Simulation summary

- monoclinic ordered InCl0.6I0.4 [C2/m]: PBEsol (remark: doubtful: it relaxed to a cell whose proportions differ from the given one's by over 8%) transverse speed of sound in a polycrystal 0.887 km/s, elastic Debye temperature 92.70 K
- orthorhombic K8Au4P2BiSb [Imm2]: MACE-MPA-0 (machine-learned potential) transverse speed of sound in a polycrystal 1.187 km/s, elastic Debye temperature 124.3 K
- rhombohedral Al4RhIr2Ti [R-3m]: PBEsol (remark: not the ground state) transverse speed of sound in a polycrystal 2.687 km/s, elastic Debye temperature 374.4 K
- monoclinic Bi2Au2AgK2Fr [C2/m]: PBEsol transverse speed of sound in a polycrystal 1.190 km/s, elastic Debye temperature 123.7 K
- trigonal PtNiSr6 [P312]: SevenNet-l3i5 (machine-learned potential) transverse speed of sound in a polycrystal 1.346 km/s, elastic Debye temperature 127.8 K
- ZnHgSe2 [Cm]: MACE-MPA-0 (machine-learned potential) transverse speed of sound in a polycrystal 1.605 km/s, elastic Debye temperature 178.6 K
- Fe6Co [R-3]: PBEsol transverse speed of sound in a polycrystal 3.424 km/s, elastic Debye temperature 512.5 K
- monoclinic In4Ag3CuTe8 [Cm]: SevenNet-0 (machine-learned potential) transverse speed of sound in a polycrystal 1.139 km/s, elastic Debye temperature 118.1 K
- tetragonal In2Al3AgSe8 [P-4]: r²SCAN transverse speed of sound in a polycrystal 1.922 km/s, elastic Debye temperature 213.5 K
- BaMn2PAs [I4mm]: PBEsol transverse speed of sound in a polycrystal 2.766 km/s, elastic Debye temperature 346.2 K
- monoclinic Zn4P2SbAs5 [Cm]: PET-OMAD-S (machine-learned potential) transverse speed of sound in a polycrystal 2.335 km/s, elastic Debye temperature 276.5 K
- Ir4MgZnAl2 [I4/mmm]: MACE-MPA-0 (machine-learned potential) transverse speed of sound in a polycrystal 2.874 km/s, elastic Debye temperature 395.5 K
- monoclinic Co4Fe4Si3Ge [Pm]: PET-OMat-S (machine-learned potential) transverse speed of sound in a polycrystal 3.032 km/s, elastic Debye temperature 452.7 K
- Ta5WPt2 [P-4m2]: PET-OMAD-S (machine-learned potential) transverse speed of sound in a polycrystal 2.258 km/s, elastic Debye temperature 295.1 K
- Y2ScIrGa3Sn2 [Amm2]: PBEsol transverse speed of sound in a polycrystal 2.620 km/s, elastic Debye temperature 316.5 K
- monoclinic Ir2CoMn3Si6 [C2/m]: r²SCAN transverse speed of sound in a polycrystal 3.095 km/s, elastic Debye temperature 460.4 K
- V5MnFe4 [P4/mmm]: PBEsol transverse speed of sound in a polycrystal 3.134 km/s, elastic Debye temperature 466.3 K
- Sr4SnSiO8 [F222]: PBEsol transverse speed of sound in a polycrystal 2.512 km/s, elastic Debye temperature 331.4 K
- Sr4Al2Ge2AsP [Pm]: PBEsol transverse speed of sound in a polycrystal 2.280 km/s, elastic Debye temperature 247.6 K
- monoclinic Lu3YSi4 [Cm]: r²SCAN transverse speed of sound in a polycrystal 3.140 km/s, elastic Debye temperature 378.4 K
- orthorhombic Al4NPAs2 [Pmm2]: PET-OMAD-S (machine-learned potential) transverse speed of sound in a polycrystal 3.707 km/s, elastic Debye temperature 465.1 K
- MnIr4 [I4/m]: PBEsol (remark: not the ground state) transverse speed of sound in a polycrystal 3.212 km/s, elastic Debye temperature 444.3 K
- monoclinic AlScYN3 [Cm]: r²SCAN transverse speed of sound in a polycrystal 4.770 km/s, elastic Debye temperature 691.3 K
- Ni2V2O7 [C2/c]: PBEsol (remark: not the ground state) transverse speed of sound in a polycrystal 2.884 km/s, elastic Debye temperature 412.8 K
- tetragonal RhIr3Ba4Sb4F4 [I-42m]: PET-MAD-S 1.6 (machine-learned potential) transverse speed of sound in a polycrystal 1.775 km/s, elastic Debye temperature 208.4 K
- monoclinic Sc3Y5As4P4 [C2/m]: PET-OMAD-S (machine-learned potential) transverse speed of sound in a polycrystal 3.371 km/s, elastic Debye temperature 400.8 K
- monoclinic Al2ScCa2Se6 [C2]: PET-MAD-S 1.6 (machine-learned potential) transverse speed of sound in a polycrystal 2.894 km/s, elastic Debye temperature 332.1 K
- orthorhombic VHf2Nb3GeSi2 [Amm2]: SevenNet-l3i5 (machine-learned potential) transverse speed of sound in a polycrystal 2.470 km/s, elastic Debye temperature 320.1 K
- rhombohedral Pt4As7N [R3]: PET-OMAD-S (machine-learned potential) transverse speed of sound in a polycrystal 2.556 km/s, elastic Debye temperature 330.6 K
- monoclinic NiCuCo10 [Cm]: MACE-MPA-0 (machine-learned potential) transverse speed of sound in a polycrystal 3.138 km/s, elastic Debye temperature 469.6 K
- orthorhombic Hg2ZnMgSTe3 [Amm2]: PBEsol transverse speed of sound in a polycrystal 1.500 km/s, elastic Debye temperature 161.6 K
- tetragonal Al8Ni4Co3Mn [I4/mmm]: MACE-MPA-0 (machine-learned potential) transverse speed of sound in a polycrystal 3.781 km/s, elastic Debye temperature 548.8 K